First-principles data

Crystal	Symmetry	System	Theory	Remark	Result
HfZrO4	Pc, no. 7	tungsten–fluorine complex (W_Hf–F_O), polar orthorhombic phase, Hf and Zr in alternate (001) planes, charge +1, spin 1, on the O site with 2 Hf and 1 Zr at a mean 2.11 Å, about C1 symmetry, nucleus: F with 1 W at 2.14 Å, 1 Hf at 2.29 Å and 1 Zr at 2.31 Å, part of the defect, 2.14 Å from the atom with the most spin	PBEsol on HSE06 geometries	-	site spin magnetisation (Voronoi-cell integration) 0.059 electrons
diamond cubic Si	Fd-3m, no. 227	cobalt–zinc complex (Co_i–Zn_Si), charge -1, spin 1, about C3v symmetry, nucleus: Si with 3 Si at 2.34 Å, 1 Zn at 2.43 Å and 1 Co at 2.65 Å, 2.65 Å from the atom with the most spin, mean of 3 alike	DD-PBE0 on HSE06 geometries	-	site spin magnetisation (Voronoi-cell integration) 0.036 electrons
α-Ge	-	substitutional cadmium (Cd_Ge), at the measured lattice, charge 0, spin 1, about C3v symmetry, nucleus: Ge with 3 Ge at 2.43 Å and 1 Cd at 2.51 Å, 4.17 Å from the atom with the most spin	DD-PBE0 on HSE06 geometries	probably depends on the cell's size; sensitive to the k-mesh	site spin magnetisation (Voronoi-cell integration) 0.010 electrons
baddeleyite-type HfO2	-	zirconium–zirconium complex (Zr_Hf–Zr_Hf), charge -1, spin 1/2, about C1 symmetry, nucleus: Zr with 7 O at 2.09 to 2.30 Å, part of the defect and with the most spin	HSE06	-	site spin magnetisation (Voronoi-cell integration) 0.319 electrons; l = 0 projected spin population in the atom's PAW sphere 0.027 electrons; integrated d spin density inside the atomic PAW sphere 0.237 electrons; f-projected spin magnetization within the atom's PAW sphere 0.001 electrons
4H-SiC	P63mc, no. 186	germanium–boron complex (Ge_Si–B_Si), 4H polytype, charge 0, spin 1/2, on the hexagonal site of Si and the hexagonal site of Si, about C1 symmetry, nucleus: Si with 4 C at 1.86 to 1.90 Å, 1.86 Å from the atom with the most spin	PBEsol on HSE06 geometries	-	site spin magnetisation (Voronoi-cell integration) 0.010 electrons
β-Si3N4	-	oxygen–hafnium complex (O_N–Hf_Si), charge 0, spin 1/2, on the N site with 3 Si at a mean 1.73 Å, about Cs symmetry, nucleus: Si with 4 N at 1.73 to 1.74 Å, 4.64 Å from the atom with the most spin	r²SCAN on HSE06 geometries	this charge is never the stable one	site spin magnetisation (Voronoi-cell integration) 0.015 electrons
monoclinic ZrO2	-	silicon–silicon complex (Si_Zr–Si_Zr), charge +1, spin 1/2, about C1 symmetry, nucleus: Si with 4 O at 1.64 to 1.66 Å, part of the defect, 2.89 Å from the atom with the most spin	r²SCAN on HSE06 geometries	-	site spin magnetisation (Voronoi-cell integration) -0.005 electrons
wurtzite AlN	P63mc	Fe on Al's site, charge +1, spin 2, about C3v symmetry, nucleus: Al with 4 N at 1.87 to 1.90 Å, 3.14 Å from the atom with the most spin, mean of 6 alike	r²SCAN on HSE06 geometries	-	site spin magnetisation (Voronoi-cell integration) 0.013 electrons